According to DFT-r2SCAN, the (11-20) facet of molybdenum nickel silicide MoNi2Si3 (R3m, no. 160) (3.7-Å-thick slab) has a surface energy γ of 1.82 J/m^2.
At the r²SCAN+D3(BJ) level, the (110) facet of Zr2PdAl intermetallic (P4/mmm, no. 123) (6.4-Å-thick slab) shows a surface energy γ of 1.93 J/m^2.
According to MACE-MPA-0+D3(BJ) (machine-learned potential), CaTiPbO5 (P-1) has a Debye temperature derived from elastic moduli of 430.0 K.
According to rev-vdW-DF2, a nanosheet of calcium bismuth oxide CaBi2O4 (R-3m, no. 166) (1-layer) (remark: doubtful) has a hole effective mass (harmonic mean over directions) of 1.557 m₀.
According to DFT-PBEsol, CoPtSe4 (P1) has a density of states within about 0.4 eV of the Fermi energy of 0.468 states/eV per atom.
At the DFT-r2SCAN level, a Ge-for-Fe substitution (Ge_Fe) in Fe2O3 (ferric oxide) (R-3c, no. 167) (1 out of 16) (remark: doubtful: the cells may be in different spin or electronic states, so their differences needn't come from the stated change) shows a density of states within about 0.4 eV of the Fermi energy of 0.304 states/eV per atom.
According to r²SCAN+SOC, the strontium yttrium sulfide SrY2S3 (P-3m1, no. 164) has a calculated bandgap energy of 0.00 eV.
At the r²SCAN+rVV10 level, a Sn-for-Al substitution (Sn_Al) in rubidium sodium aluminum hydride Rb2NaAlH6 (Fm-3m, no. 225) (1 out of 4) (remark: doubtful) shows a M_tot per cell of 0.481 μ_B and a largest single-site spin moment (m_max) of 0.050 μ_B.
At the r²SCAN+D3(BJ) level, Pt5S4Se5Te (P3m1) shows a density of states within about 0.4 eV of the Fermi energy of 0.228 states/eV per atom.
According to DFT (LDA), an Ag-for-Mg substitution (Ag_Mg) in magnesium indium tin arsenide MgIn2SnAs4 (I-42m, no. 121) (1 out of 5) (remark: doubtful: it includes the strain energy of another functional's geometry) has a substitutional energy of 1.88 eV.
According to HISS, the (101) facet of Hf4Ru5Sn intermetallic (P4/mmm, no. 123) (9.5-Å-thick slab) has a work function of 3.50 eV.
At the MACE-MPA-0 (machine-learned potential) level, the (101) facet of ordered Hf0.8Zr0.2Co (P4/mmm, no. 123) (9.2-Å-thick slab) shows a surface energy γ of 2.11 J/m^2.
According to HISS+SOC, the (11-20) facet of CsTiO6I (P312, no. 149) (7.8-Å-thick slab) has a calculated bandgap energy of 4.68 eV.
According to DFT-PBEsol, Sb substituting for S (site 2 of 5) in CdZn7S5Se3 (P3m1) (1 in 15) has a substitutional energy of 2.79 eV.
At the DFT-PBEsol level, a neutral Ge vacancy (V_Ge) (site 9 of 11) in ordered Sn0.0625Ge0.9375 (Amm2, no. 38) (tin-rich, 32 atoms/cell) (remark: doubtful) shows an energy of formation of 2.26 eV.
At the DFT-r2SCAN level, a neutral Ta-on-La antisite defect (Ta_La) (site 2 of 2) in potassium lanthanum tantalum oxide KLa2TaO6 (R3, no. 146) (cell size N_atoms = 30) shows an avg. 1NN radial relaxation around the defect (+ outward, − inward) of -0.300 angstrom and a maximum displacement of a host atom from its unrelaxed position of 0.535 angstrom.
According to PET-OMat-S (machine-learned potential), an Al-for-Ge substitution (Al_Ge) (14-fold site) in manganese ruthenium germanide MnRu4Ge3 (I4/mmm, no. 139) (1 out of 12) has a substitutional energy of -1.14 eV.
According to DFT-PBEsol, a neutral Pt vacancy (V_Pt) in PtCu2Al intermetallic (I-4m2, no. 119) (32 atoms per supercell, pure elements as reference) has an energy of formation of 2.45 eV.
According to DFT-PBEsol, the (10-11) facet of KSnF3 (potassium trifluorostannate(II)) (R-3, no. 148) (16.0-Å-thick slab) has an IP of 5.00 eV.
At the optB88-vdW level, a Sb-for-Sn substitution (Sb_Sn) in Pt9ZnSn2 intermetallic (P4/mmm, no. 123) (1 out of 8) (remark: doubtful: it includes the strain energy of another functional's geometry) shows a substitutional energy of 0.54 eV.
When As3Se2 (amorphous) is measured, the optical gap is 1.85 eV (film, unimplanted, optical absorption). According to HSE06+D3(BJ), As3Se2 (C2/m) has a calculated bandgap energy of 0.00 eV.
According to DFT-r2SCAN, Sc4TiO4Se4 (C2/m, no. 12) has a lattice parameter along the a axis of 14.87 angstrom, a cell parameter along the b axis of 3.519 angstrom, a c of 9.245 angstrom, a density ρ of 4.696 g/cm3, an avg. NN distance r_NN of 2.239 angstrom and a lattice angle β of the conventional cell of 117.3 degrees.
According to PBEsol+DMFT, a Ni-for-Co substitution (Ni_Co) in Sc3Co2Ga intermetallic (P4/mmm, no. 123) (1 out of 8) has a maximum long-time d-shell magnetic moment in the paramagnetic phase of 0.351 μ_B and a maximum equal-time d-shell moment of 1.447 μ_B.
According to DFT-r2SCAN, the (110) surface of MnFe3PtNi3 (P4mm) (5.5 Å film) has a surface energy γ of 2.24 J/m^2.